DFT results

When CdTi2 (space group I4/mmm) is calculated with rVV10, the computed band gap is 0.0 eV.